Calculated properties

CsOs8Si6As2 [P4/mmm, No. 123]
functional: r2SCAN meta-GGA
mean surface energy of the equilibrium morphology: 0.67 J m⁻²
Wulff area fraction of the main facet family: 72 %
flatness of the equilibrium crystal shape: 5.27
degree of elongation of the equilibrium particle shape: 1
ECS sphericity: 0.61
formation energy at a particle size of 5 nm: -0.134 eV per atom

Sr16AgAu28 [P2/m, No. 10]
functional: r²SCAN+rVV10
mean surface energy of the equilibrium morphology: 0.78 J m⁻²
Wulff area fraction of the main facet family: 35 %
flatness of the equilibrium crystal shape: 1.64
degree of elongation of the equilibrium particle shape: 1.04
ECS sphericity: 0.89
formation energy at a particle size of 5 nm: -0.547 eV per atom